Calculated properties

A Cl atom (bonded to Al of the surface) of reacted SnCl4 (split into Cl3Sn (on Al and O) and Cl (on Al)) on clean α-Al₂O₃(0001) surface (coverage 0.73 × 10¹⁴ cm⁻²) was studied in PBEsol ΔSCF on r²SCAN+rVV10 geometries (remark: not checked against measurements; other products may be lower), where its Cl 2p3/2 binding energy shift relative to Cl bonded to Sn in gas-phase SnCl₄ equals -3.23 eV.
The band of the Ru-Mo stretch of Mo bonded to five F and three Ru (mixed with the skeletal bend at Mo bonded to five F and three Ru; motion of the slab's own bonds; one mode per cell) at the reacting site after the step MoF6 → MoF5* + F* on bare Ru(0001) (1.0 nm² cell) was studied in rev-vdW-DF2 (remark: the product may have lower forms), where its average length of the stretching bonds equals 2.286 Å.
An As_Si-Hᵢ pair in α-quartz silica (P3₂21) (most stable configuration of each charge state) was studied in HSE06 hybrid DFT (remark: the pair may not be bound; it may have changed its form; not checked against measurements), where its defect level E(0/-2) − E_v, (001) biaxial strain of +2% equals 6.876 eV.
Within DFT-LDA, a (111) superlattice composed of the perovskites SrTiO₃ and SrZrO₃ (repeat unit of 1 + 3 cation layers, cell fully relaxed in P21/c, pseudocubic a, b, c from shortest to longest) (remark: the same calculation in r2SCAN+rVV10 missed its lab check; omits the quantum motion that keeps real SrTiO3 non-polar) is found to have a soft-mode frequency along the a axis of 119 cm^-1, a soft-mode frequency (E ∥ b) of 149 cm^-1, a wavenumber of the soft transverse optical phonon polarised along c of 149 cm^-1, a relative contribution of the soft mode to the lattice dielectric constant along a of 0.30, a soft-mode share of the b-axis lattice permittivity of 0.12 and a Δε_soft/ε_ion along c of 0.12.
the isolated neutral Sc–Au diatomic system (sign convention: + for a positive Au end, state: lowest found) was studied in scalar-relativistic r²SCAN, where its dipole moment μ at an interatomic distance of 1.3 Å equals -5.59 D, its dipole moment μ at an interatomic distance of 1.4 Å equals -1.81 D, its dipole moment μ at an interatomic distance of 1.5 Å equals -2.21 D, its dipole moment μ at an interatomic distance of 1.6 Å equals -2.59 D, its dipole moment μ at an interatomic distance of 1.8 Å equals -0.14 D and its dipole moment μ at an interatomic distance of 2 Å equals -0.70 D.
Within r²SCAN ΔSCF on r²SCAN+rVV10 geometries, a surface O atom (bonded to O and 3 Zr; 2.5 Å below the adsorbate-free surface's top heavy atom; O-O 1.48 Å, O-Zr 2.20 to 2.68 Å) beside reacted F2 (split into 2 × F (on Zr)) on clean m-ZrO₂(-111) (coverage 0.75 × 10¹⁴ cm⁻²) (remark: its lab check passed, but had no case like this; other products may be lower; less sure, as electrons probably drifted into a level that the hole pulls down) is found to have an O 1s core ionization energy (relative to the vacuum level of the surface with no adsorbate, calibrated using one experimental peak) of 537.34 eV, an O 1s core-level shift with respect to the substrate line of 2.19 eV and a screening component of the substrate-referenced oxygen 1s binding-energy shift of 0.26 eV.
a substrate-free Hf₀.₅Zr₀.₅O₂ film with a thickness of 8 cation layers, cut parallel to the (101) plane of the polar Pca21 crystal (polar axis c, Hf and Zr in alternate planes, at -1.5% biaxial strain, bare, faces named by its polarization as cut) was studied in one-shot HSE06 on r²SCAN+rVV10 orbitals and geometries (remark: not checked against measurements), where its parent-crystal energy at the film's strain, referenced to the bulk monoclinic P21/c phase at zero strain equals 84.8 meV per cation.
An O atom (neighbours Zn at 2.10 Å (which has 4 O), In at 2.11 Å (4 O), In at 2.28 Å (5 O), In at 2.42 Å (5 O); 2.45 Å from the defect) at an O vacancy (charge 0; the missing O was bonded to 3 In; nearest metals In at 1.7 Å, In at 1.8 Å, In at 2.1 Å, Zn at 3.1 Å and In at 3.2 Å) in InGaZnO₄ with an amorphous structure was studied in LAK on r²SCAN geometries (remark: such values missed their lab check; a learned potential made the glass), where its ¹⁷O NMR quadrupolar coupling parameter C_Q equals 4.30 MHz and its EFG asymmetry parameter η equals 0.15.
The etch step (*Si)SiF3 + HF(g) + H2O(g) → *SiH + H2O(g) + SiF4(g) (HF breaking the last Si-Si back bond, with H2O as the proton's relay; once the site has reacted with 2 HF) on (111) surface of silicon with one H atop every top-layer Si atom (1.15 nm² surface cell) was studied in HSE06-D3(BJ)//r²SCAN+rVV10 with a CCSD(T) cluster correction (remark: r2SCAN+rVV10 missed its lab check on barriers; a lower path may exist), where its reaction barrier with respect to the adsorbed reactant equals 1.31 eV, its relative energy of the transition state, with the separated reactants as zero equals 0.63 eV, its reverse activation barrier relative to the adsorbed products equals 2.11 eV and its overall barrier height with desorption, max(E_j − E_i) for state j after state i equals 1.39 eV.
Within HSE06 (partly with r²SCAN force constants) + T-matrix and Boltzmann transport, the point defect Bᵢ in 4H-silicon carbide (4H, q = +3, n_def = 1×10²⁰ cm⁻³, without phonon-carrier scattering, isotropic average) (remark: the same calculation in r2SCAN missed its lab check on dopants that give free carriers; the defect's scattering is probably a little low; from a small supercell, whose images affect the defect strongly) is found to have a κ_L (300 K, boundary MFP 20 nm) of 25.5 W/mK, a κ_L (300 K, boundary MFP 100 nm) of 61.8 W/mK and a κ_L (300 K, boundary MFP 1000 nm) of 155 W/mK.
the elementary step CH₂CH(O)CHCH* + * → CH₂CH(O)CHC* + H* on Ir(111) was studied in RPBE//rev-vdW-DF2, where its reaction barrier measured from the adsorbed reactant equals 0.17 eV.
gaseous SiI (name: iodosilylidyne radical) was studied in ωB97X-D3(BJ), where its distance between Si and I equals 2.418 Å.
(tert-butylimido)tris(dimethylamido)tantalum adsorbed on pristine Mo(110) (1.12 nm² supercell) was studied in r²SCAN+rVV10, where its supercell dipole moment change due to adsorption, positive when the positive end points to the vacuum equals 0.96 e Å, its ΔΦ_ads equals -1.60 eV, its ZPVE contribution to the adsorption energy equals -0.02 eV and its entropy of adsorption in the harmonic approximation at 250 °C and 1 bar equals -298 J/(mol K).
V on C's site in C (Fd-3m) (charge -1, 2 unpaired electrons, no free-carrier scattering, 1e20 defects/cm³) was studied in HSE06 (partly with r²SCAN force constants) + T-matrix and Boltzmann transport (remark: the same calculation in r2SCAN missed its lab check on dopants that give free carriers; leaves out scattering by the defect's spin or reorientation; from a small supercell, whose images affect the defect strongly), where its average inverse phonon lifetime due to defects at 4 THz equals 1.9 ns⁻¹, its average inverse phonon lifetime due to defects at 6 THz equals 99 ns⁻¹, its average inverse phonon lifetime due to defects at 8 THz equals 170 ns⁻¹, its average inverse phonon lifetime due to defects at 12 THz equals 73 ns⁻¹, its average inverse phonon lifetime due to defects at 16 THz equals 170 ns⁻¹ and its average inverse phonon lifetime due to defects at 24 THz equals 120 ns⁻¹.
tetragonal P42/nmc Hf₀.₅Zr₀.₅O₂ with Ca and W substituting 6.25% and 6.25% of the cations, respectively (0 GPa, Hf₁₄Zr₁₄Ca₂W₂O₆₄ quasirandom supercell, single configuration) was studied in r2SCAN meta-GGA (remark: not checked against measurements; the tetragonal cell is distorted, and is tetragonal only on average), where its direction-averaged optical permittivity equals 4.87.
An S atom (bonded to H and C, and to Hf of the surface; donating an H bond to O) of intact adsorbed MeSH on hydroxylated monoclinic HfO₂(-111) surface (2.3 terminal OH/nm², 2.3 bridging OH/nm²) (coverage 0.76 × 10¹⁴ cm⁻²) was studied in HSE06 ΔSCF on r²SCAN+rVV10 geometries (remark: its lab check passed, but had no case like this), where its S 2p3/2 core ionization energy (relative to the vacuum level of the surface with no adsorbate, calibrated using one experimental peak) equals 168.48 eV.